With PBEsol, on the structure from r2SCAN, we obtain for BeCN2 (I-4m2) a clamped-ion dielectric permittivity within GGA-PBEsol of 3.69. With PBEsol, on the structure from r2SCAN+D4, we obtain for AsClF6 (P1) a clamped-ion dielectric permittivity within GGA-PBEsol of 2.08.